* trigonal Os₂LiO₆ (10-10) surface (P321): BEEF-vdW, on RPBE's structures adsorption energy ΔE_H calculated with the BEEF-vdW functional -0.47 eV, adsorption energy ΔE_S calculated with the BEEF-vdW functional 0.14 eV, E_ads(H) − E_ads(S) (BEEF-vdW) -0.60 eV